DFT results

We ran r2SCAN+rVV10 on Mo(CO)6 adsorbed on a full inhibitor layer of trimethoxy(phenyl)silane (bound by SiPh(OMe)3 → SiC8H11O2* + CH3O*; 1.1 per nm²) on clean TiN(100) surface (1.78 nm² surface unit cell) (remark: not checked against measurements) and found that its molecular adsorption energy (negative if bound) is -1.09 eV.
When HfCl4 adsorbed on a full inhibitor layer of hexafluoroacetylacetone (enol) (bound by Hhfac + OH* → C5HO2F6* + H2O; 2.5 per nm²), less one molecule per cell, on amorphous HfO2 with 6.7 OH per nm² (1.19 nm² cell, gas at 10 Pa) is calculated with transition-state theory on r2SCAN+rVV10 (remark: not checked against measurements; one patch of a glass that a learned potential made; the reference layer relaxed to a lower form; with estimated vibrations), the log10 of the equilibrium fractional coverage by the intact molecule, ignoring reactions (250 °C) is 0.0.
When the reaction Ni(dmap)2 → Ni(dmap)* + dmap* (Ni(dmap)2 = bis(1-dimethylamino-2-propoxo)nickel) on bare Ru(0001) slab (1.57 nm² surface unit cell) is calculated with rev-vdW-DF2//r2SCAN+rVV10 (remark: r2SCAN+rVV10 missed its lab check on barriers; the adsorbed molecule has a nearly broken bond; the saddle may be that of another motion), the activation barrier (from the adsorbed state) is 0.03 eV.
When the reaction C10H23Si* + H2O → C10H24OSi + H* at a full inhibitor layer of (dimethylamino)dimethyl(octyl)silane (bound by SiMe2(nOct)(NMe2) + H* → SiC10H23* + C2H7N; 2.8 per nm²) on a-SiO₂ (4.1 OH/nm²) (1.45 nm² surface unit cell) is calculated with HSE06-D3(BJ)//r2SCAN+rVV10 (remark: r2SCAN+rVV10 missed its lab check on layers' densities and losses; one patch of a glass that a learned potential made; the reference surface relaxed to a lower form; the slab has a lower form), the activation barrier (from the adsorbed state) is 1.15 eV, the transition-state energy (relative to the separated reactants) is 0.84 eV, the reaction energy (from the separated reactants to the adsorbed products) is -0.17 eV, the reaction energy (from the separated reactants to the separated products) is 1.19 eV and the desorption energy of the gaseous product is 1.35 eV.
When the reaction HfCpCl3 → Hf(C5H5)Cl2* + Cl* (HfCpCl3 = trichloro(cyclopentadienyl)hafnium) at a full inhibitor layer of butanethiol (bound by BuSH → C4H9S* + ½ H2; 6.1 per nm²) on bare W(110) slab (10 Pa gas pressure, 1.48 nm² cell) is calculated with transition-state theory on rev-vdW-DF2//r2SCAN+rVV10 (remark: not checked against measurements; from a constrained structure, not a true saddle; its electronic state is in doubt; with estimated vibrations), the log10 of the rate constant of the reaction from the adsorbed state in s⁻¹ (250 °C) is -42.2.